At the HSE06 level, Ba2NiCu3Si2 (space group No. 156) shows a mean atomic volume of 21 Å^3/atom.
At the HSE06 level, ScNi6Bi (space group No. 123) shows a N(E) within ~0.2 eV of EF of 0.242 states/eV per atom.
According to rev-vdW-DF2, C6Cl3F3 (space group No. 15) (remark: doubtful) has a directional harmonic mean hole mass ⟨1/mh*⟩⁻¹ of 6.141 mₑ.
According to HSE06, Mn3Co3Ni2 (space group No. 71) (+3% biaxial strain in the (100) plane) has a N(E) within ~0.2 eV of EF of 0.467 states/eV per atom, a near-EF spin polarization of -50.07 % and a largest single-site spin moment (m_max) of 3.600 Bohr magnetons.
According to HSE06, A15 V3Co (+1% biaxial strain in the (110) plane) has a mean atomic volume of 12 Å^3/atom.
According to GW (G0W0 from HSE06), BaCaSnO4 (space group No. 36) (on the lattice of BaSrSnO4) has a computed Eg^dir of 4.932 eV.
At the PBEsol+DMFT level, Zr3MoCN3 (space group P4/mmm) shows a largest lasting magnetic moment of any d shell in the paramagnetic regime of 0.352 Bohr magnetons, a max. d-shell μ_inst of 1.736 Bohr magnetons and a quasiparticle mass enhancement of 1.186.
According to GGA-PBEsol, Rb3RhH6 (space group No. 225) has a mean atomic volume of 16 Å^3/atom.
At the SOGGA level, ordered SnS0.5Se1.5 (space group No. 25) (remark: doubtful: it includes the strain energy of another functional's geometry) shows a ΔEf of -0.2 eV/atom.
At the PET-MAD-S 1.6 (machine-learned potential) level, Ca2Mg5Si3 (space group No. 99) shows a mean atomic volume of 23 Å^3/atom.
At the GGA-PBEsol level, LiEuBi (space group No. 194) (on the lattice of LiBaBi) (remark: doubtful) shows a N(E) within ~0.2 eV of EF of 1.411 states/eV per atom.
At the r²SCAN+rVV10 level, copper(II) hexafluorosilicate (space group No. 163) shows a net magnetic moment μ of 0.1 μB/atom.
At the r²SCAN level, Ca3In3Sn2VO14 (space group P321) (remark: doubtful: two programs disagree under PBEsol) shows a median photon energy of the optical transitions of 6.819 eV.
At the PET-OMat-S (machine-learned potential) level, Ba6Re2N6O (space group No. 148) (+0.8% biaxial strain in the (0001) plane) shows a mean atomic volume of 23 Å^3/atom.
At the LDA level, PdIn (space group No. 12) (remark: doubtful: it includes the strain energy of another functional's geometry) shows an energy per atom referenced to the CsCl-type structure of -0.29 meV per atom.
According to LDA, La2YCu3O6 (space group No. 12) (+3% biaxial strain in the (001) plane) (remark: doubtful) has an electron effective mass of 0.65 mₑ.